Calculated properties

- cubic Cu (copper) (Fm-3m), adsorbed I* on the (111) facet, unreconstructed, with the A step (close-packed, with a square microfacet), on the vicinal (557) surface with terraces 12.4 Å wide, one I per 7.6 Å of step, with I at the step, bonded to 2 Cu of the step's edge, 2 Cu of the step's foot and 1 Cu of the terrace: DFT-PBEsol (remark: converged only to about 0.04 eV) change in the work function from the clean surface's -0.09 eV
- cubic W (tungsten) (Im-3m), Ag solute atom at the (110) surface, unreconstructed, with the step along [1-11], on the vicinal (5 4 -1) surface with terraces 11.6 Å wide, one Ag per 8.2 Å of step, with Ag in place of a step-edge W atom: DFT-PBEsol (remark: converged only to about 0.04 eV) change in the work function from the clean surface's -0.03 eV
- cubic Rh (rhodium metal) (Fm-3m), Cu solute atom at the (111) surface, unreconstructed, with the B step (close-packed, with a triangular microfacet), on the vicinal (332) surface with terraces 12.3 Å wide, one Cu per 8.0 Å of step, with Cu in place of a top-layer Rh atom in the terrace's middle: DFT-PBEsol (remark: converged only to about 0.04 eV) change in the work function from the clean surface's 0.05 eV
- cubic RuAl (ruthenium aluminide) (Pm-3m), adsorbed O* on the (110) facet, unreconstructed, with the step along [1-11], on the vicinal (5 4 -1) surface with terraces 10.9 Å wide, one O per 10.3 Å of step, with O at the step, bonded to 1 Al of the step's edge and 1 Ru of the step's edge: DFT-PBEsol (remark: converged only to about 0.04 eV) change in the work function from the clean surface's 0.23 eV
- cubic Mo (molybdenum) (Im-3m), Sb solute atom at the (110) surface, unreconstructed, with the step along [1-11], on the vicinal (5 4 -1) surface with terraces 11.5 Å wide, one Sb per 8.1 Å of step, with Sb in place of a top-layer Mo atom in the terrace's middle: DFT-PBEsol (remark: converged only to about 0.04 eV) change in the work function from the clean surface's -0.09 eV